Simulation summary

Within BLYP, the (001) face of Sc3Zn4Al2 [No. 12] (21.8 Å film) is found to have a work function Φ of 2.9 eV.
Nb2WGe2 [No. 127] was studied in rev-vdW-DF2, where its mean density of states in a window of roughly ±0.4 eV centred on EF equals 0.614 states/eV per atom.
Within v2-sregTM, the (11-20) surface of SrZrPI [R3m] (8.1 Å film) is found to have an ionization potential of 2.4 eV.
Se incorporated on the S sublattice (site 3 of 5) in a sheet of ordered Hf0.6Ti0.4S2 (1 in 20) was studied in r2SCAN meta-GGA, where its lattice parameter a equals 3.580 Å, its cell length b equals 15.54 Å, its geometric thickness (center to center of the outermost atoms) equals 3.015 Å, its average of the 3 shortest interatomic distances from the doping site equals 2.571 Å and its change in the in-plane area per atom equals 0.418 %.
Fe incorporated on the Al sublattice in gamma-titanium monoaluminide (25% Fe) was studied in HSE06 hybrid DFT, where its spin polarization near the Fermi level equals 13.55 %, its total magnetization of the cell equals 1.059 μB and its largest atomic spin magnetic moment equals 3.189 μB.
Ga2Al3BSb5As [No. 8] was studied in r2SCAN meta-GGA, where its me* equals 0.19 m_e.
Cs2RbNbOF5 [No. 107] was studied in DFT (PBEsol) (remark: without LO-TO splitting), where its ω_max(Γ) equals 835 cm-1.
Ba2SiSe4 [No. 40] was studied in SOGGA11, where its calculated max. energy gap near EF equals 2.821 eV and its calculated energy gap between occupied and unoccupied states equals 2.821 eV.
Ti6Ir7Al16 [Fm-3m] was studied in HSE06 hybrid DFT (remark: doubtful), where its mean density of states in a window of roughly ±0.4 eV centred on EF equals 0.405 states/eV per atom.
Within DFT (PBEsol), Mn incorporated on the W sublattice (next to 2 Mo, 4 Pt and 6 W) in ordered W1.5Mo1.5Pt [No. 99] (1 in 12) is found to have a mean density of states in a window of roughly ±0.4 eV centred on EF of 0.813 states/eV per atom, a spin polarization near the Fermi level of -1.71 %, a total magnetization of the cell of 1.136 μB and a largest atomic spin magnetic moment of 1.297 μB.
Neutral Mo on the Ti site in TiMo3S6Se2 [No. 25] (48-atom cell, from the pure elements) was studied in OFR2 (remark: doubtful: it includes the strain energy of another functional's geometry), where its E_form equals 0.6 eV.
Within DFT (PBEsol), the (001) face of Ti3Ga [No. 59] (10.2 Å film) is found to have a calculated band gap of 0.0 eV.